{"compound": "ordered Ba₀.₅Sr₀.₅O", "space_group": "#123", "system": "(110)-oriented surface, d_slab = 8.0 Å", "method": "revPBE", "E_vac − E_VBM [eV]": 2.32}